theta-Al₂Cu (I4/mcm, no. 140), (101) surface, 9.4 Å film by DFT-PBEsol => density of states within about 0.2 eV of the Fermi level 0.414 states/eV per atom
Nb6RuPd (Pm-3) by PET-OMat-S (machine-learned potential) => Poisson's ratio (Hill average) 0.323, longitudinal speed of sound in a polycrystal 5.654 km/s, transverse speed of sound in a polycrystal 2.894 km/s, elastic Debye temperature 372.3 K
Hf8C3N3S2 (P-3m1) by DFT-r2SCAN => lattice constant a 3.300 Å, lattice constant c 22.53 Å
BaGa (R3̄m, no. 166), neutral O in an interstitial position, 28-atom cell, Ba-rich by DFT-PBEsol => formation energy -3.89 eV